FeCo3Zn4 in P4/mmm, #123, (001) biaxial strain, ε = -1.5% | r2SCAN | (001) out-of-plane strain: 1.711 %